AlLi₂BSe₄ [I-4] | PBEsol | hole effective mass (harmonic mean over directions) 0.438 m₀ | G_H 20.75 GPa | isotropic Young's modulus in the Voigt–Reuss–Hill (VRH) scheme 54.27 GPa | elastic constant C11 73.79 GPa | elastic constant C12 25.82 GPa
SrCaLi2HfSe5 [Cm] | BEEF-vdW | hole effective mass (harmonic mean over directions) 0.471 m₀
Mg₃Cd₂S₃Se₂ [R3m] | LDA | hole effective mass (harmonic mean over directions) 0.374 m₀ | G_H 15.52 GPa | isotropic Young's modulus in the Voigt–Reuss–Hill (VRH) scheme 42.82 GPa | elastic constant C11 83.79 GPa | elastic constant C12 52.57 GPa
InAlCdSeTe₃ [P1] | LDA | hole effective mass (harmonic mean over directions) 0.252 m₀ | CdAl₂SeTe₃–CdIn₂SeTe₃ mixing energy (P1 endmembers as reference) -3.038 meV/atom
Ca₂Sr₂I₃Br₅ [Cm] | LDA | hole effective mass (harmonic mean over directions) 0.689 m₀
PbZrHf₂O₈ [I-4] | r2SCAN (remark: doubtful: two programs disagree under PBEsol) | hole effective mass (harmonic mean over directions) 3.498 m₀
PbPdYLi [F-43m] | WC (remark: doubtful: the gap is so narrow that the bands may be inverted) | hole effective mass (harmonic mean over directions) 0.223 m₀
BSiPN₄ [R3] | PBEsol+D3(BJ) | hole effective mass (harmonic mean over directions) 1.138 m₀
Ga₂Al₃ScN₆ [P3m1] | r2SCAN | hole effective mass (harmonic mean over directions) 0.746 m₀
AuAgI₂ [P6₃/mmc] | PBEsol (remark: doubtful) | hole effective mass (harmonic mean over directions) 0.659 m₀
Cd2Zn2STe2Se [Pm] | AK13 | hole effective mass (harmonic mean over directions) 0.383 m₀
Ir₄As₄TeSe₃ [R3] | r2SCAN | hole effective mass (harmonic mean over directions) 0.496 m₀ | highest zone-center phonon frequency of the computed cell 274.0 cm^-1 | IrAsTe–IrAsSe mixing energy (P213 endmembers as reference) 21.50 meV/atom
BaSrZrPdO6 [F-43m] | mBEEF (remark: doubtful) | hole effective mass (harmonic mean over directions) 2.537 m₀
ZnCaBaAs₂ [Cmc2₁] | PBEsol | hole effective mass (harmonic mean over directions) 0.247 m₀ | G_H 29.81 GPa | isotropic Young's modulus in the Voigt–Reuss–Hill (VRH) scheme 74.07 GPa | isotropic Poisson ratio (VRH) 0.242 | longitudinal sound velocity v_l (polycrystalline) 4.164 km s⁻¹
Mg3SeTe2 [I-4m2] | LDA | hole effective mass (harmonic mean over directions) 0.452 m₀ | G_H 13.51 GPa | isotropic Young's modulus in the Voigt–Reuss–Hill (VRH) scheme 36.75 GPa | elastic constant C11 67.77 GPa | elastic constant C12 28.07 GPa
In₃Ca₃S₃ICl₂ [Cm] | mTASK | hole effective mass (harmonic mean over directions) 0.922 m₀
BiAsTe₃ [P2₁/m] | PBEsol | hole effective mass (harmonic mean over directions) 0.468 m₀ | G_H 13.35 GPa | isotropic Young's modulus in the Voigt–Reuss–Hill (VRH) scheme 34.60 GPa | isotropic Poisson ratio (VRH) 0.296 | longitudinal sound velocity v_l (polycrystalline) 2.578 km s⁻¹
Ba₄Se₃Te [I4/mmm] | r²SCAN+D3(BJ) | hole effective mass (harmonic mean over directions) 0.490 m₀
LuBa₂PO₆ [Fm-3m] | vdW-DF2 (remark: doubtful) | hole effective mass (harmonic mean over directions) 1.796 m₀
RhBaSbO₆ [P312] | r2SCAN (remark: doubtful: the gap is so narrow that the bands may be inverted) | hole effective mass (harmonic mean over directions) 1.788 m₀
ScK₂H₅ [P4/mmm] | LDA | hole effective mass (harmonic mean over directions) 1.784 m₀
GaAl₂Sc₃N₆ [P3m1] | r2SCAN | hole effective mass (harmonic mean over directions) 4.023 m₀
Cs3KSe2 [P-4m2] | r²SCAN-L | hole effective mass (harmonic mean over directions) 2.237 m₀
MgZnSe2 [Pna21] | HSE06 | hole effective mass (harmonic mean over directions) 0.443 m₀ | G_H 21.47 GPa | isotropic Young's modulus in the Voigt–Reuss–Hill (VRH) scheme 56.98 GPa | highest zone-center phonon frequency of the computed cell 295.8 cm^-1 | isotropic Poisson ratio (VRH) 0.327 | longitudinal sound velocity v_l (polycrystalline) 4.488 km s⁻¹